## SrCaCu2O4 (I4/mmm)
PBE results
a: 5.547 Å
cell parameter along the c axis: 6.721 Å